Simulation summary

Compound	System	Theory	Remark	ΔE_seg for the preferred segregation site, vs an interstitial site in bulk Al₃Sc (<0 = bound) [eV]
interstitial F at the Σ5 (210)[001] symmetric tilt grain boundary in L12 Al3Sc	one solute atom per 1.12 nm²	r²SCAN	not checked against measurements	-1.07